Calculated properties

Compound & Space group & System & Method & Result \\
\hline
Ra$_7$Ba$_{25}$O$_{32}$ (radium barium oxide) & R$\bar{3}$m & - & r2SCAN & hydrogenic donor binding energy 3.0 meV; hydrogenic donor radius 36.0 Å; static dielectric constant for point-charge screening 67.7 \\
CaFe2O4-type BaLa$_2$O$_4$ & - & - & r2SCAN+rVV10 & K$_0$ 84 GPa \\
B4O3N2 & P31m & - & HSE06 & theoretical E$_{gap}$ 5.18 eV \\
ScWOs intermetallic & Imma & - & r2SCAN & K$_0$ 222 GPa \\
Ca7Cu8ZnO16 & Pmm2 & - & HSE06 & crystal density 4.75 g cm⁻³ \\
Na$_2$ZnSiTe$_4$ & I$\bar{4}$2m & face: (0 0 1) & a learned potential, on slabs that it relaxed and DFT didn't & weighted surface energy ⟨γ⟩ from the Wulff construction (slabs optimised with an ML potential, not with DFT) 0.27 J/m²; Wulff area fraction of the main facet family from slabs relaxed with a machine-learning potential but not with DFT 56 %; flatness of the equilibrium crystal shape from slabs relaxed with a machine-learning potential rather than DFT 1.18; elongation of the Wulff construction from slabs optimized with a machine learning interatomic potential but not with DFT 1; Wulff shape sphericity (MLIP-relaxed slabs, no DFT relaxation) 0.90; relative area of the {001} form in the equilibrium morphology (slabs optimised with a machine-learning force field, not by DFT) 25 % \\
hexagonal perovskite barium nickel trioxide & - & start: r²SCAN & G₀W₀@r2SCAN & minimum direct gap from r²SCAN-based G₀W₀ 2.99 eV; direct QP gap minus fundamental QP gap (G_0W_0 from r2SCAN) 0.08 eV \\
Zr5Al13Ge2 & C2/m & - & r2SCAN & average energy of a set of vacancies 2.02 eV \\